We ran DFT-HSE06 on monoclinic AlTlS2 (No. 15) (remark: doubtful: it relaxed to a cell whose proportions differ from the given one's by over 8%; without LO-TO splitting) and found that its highest zone-center phonon is 509 cm⁻¹.